Q: What does PBEsol + SOC give for SrAu2Si2 [I4/mmm]?
A: The electron–phonon coupling constant λ is 0.44, the Σλ_ν/λ for the three lowest phonon branches (ν = 1–3) is 35 %, the superconducting Tc is 0.41 K, the anisotropic Tc is 0.50 K, the McMillan Tc is 0.52 K and the Allen-Dynes superconducting critical temperature is 0.53 K.

Task: estimate the r2SCAN result for In3Ir2Y3 [#189].
Answer: electron–phonon coupling constant λ 0.65, Σλ_ν/λ for the three lowest phonon branches (ν = 1–3) 37 %, superconducting Tc 1.8 K, anisotropic Tc 2.2 K, McMillan Tc 2.0 K and Allen-Dynes superconducting critical temperature 2.1 K

Q: What does PBEsol give for τ-B6Co23?
A: The electron-phonon mass enhancement parameter λ of minority-spin carriers is 0.55 and the minority-spin transport electron-phonon coupling constant is 0.60.

Task: estimate the r2SCAN result for Y2Rh3Ga [R-3m].
Answer: electron–phonon coupling constant λ 0.34, Σλ_ν/λ for the three lowest phonon branches (ν = 1–3) 37 %, superconducting Tc 0.00 K, anisotropic Tc 0.00 K, renormalized Sommerfeld coefficient γ0(1 + λep) 8.4 mJ/(K² mol of formula units) and N_↑(EF) + N_↓(EF) 0.44 per eV per atom

Task: estimate the r2SCAN result for TbZnSn [P63/mmc].
Answer: electron–phonon coupling constant λ 0.13, Σλ_ν/λ for the three lowest phonon branches (ν = 1–3) 10 %, SC transition temperature with 4f magnetism ignored 0.00 K, anisotropic-gap critical temperature with the 4f electrons treated as non-magnetic 0.00 K, renormalized Sommerfeld coefficient γ0(1 + λep) 1.2 mJ/(K² mol of formula units) and N_↑(EF) + N_↓(EF) 0.15 per eV per atom

Q: What does r2SCAN give for PaO2 (protactinium dioxide) [#225]?
A: The electron–phonon coupling constant λ is 0.37, the Σλ_ν/λ for the three lowest phonon branches (ν = 1–3) is 27 %, the superconducting Tc is 0.31 K, the anisotropic Tc is 0.32 K, the McMillan Tc is 0.36 K and the Allen-Dynes superconducting critical temperature is 0.37 K.

Task: estimate the PBEsol + SOC result for RuSb2Zr6 [#189].
Answer: electron–phonon coupling constant λ 0.82, Σλ_ν/λ for the three lowest phonon branches (ν = 1–3) 35 %, superconducting Tc 5.8 K, anisotropic Tc 6.5 K, McMillan Tc 6.1 K and Allen-Dynes superconducting critical temperature 6.4 K

Task: estimate the r2SCAN result for LaRuSi [#129].
Answer: electron–phonon coupling constant λ 0.51, Σλ_ν/λ for the three lowest phonon branches (ν = 1–3) 42 %, superconducting Tc 0.93 K, anisotropic Tc 1.0 K, McMillan Tc 1.1 K and Allen-Dynes superconducting critical temperature 1.2 K

Task: estimate the r2SCAN result for AlNi4Zr5 [#83].
Answer: electron–phonon coupling constant λ 0.49, Σλ_ν/λ for the three lowest phonon branches (ν = 1–3) 32 %, superconducting Tc 0.77 K, anisotropic Tc 0.87 K, McMillan Tc 0.92 K and Allen-Dynes superconducting critical temperature 0.94 K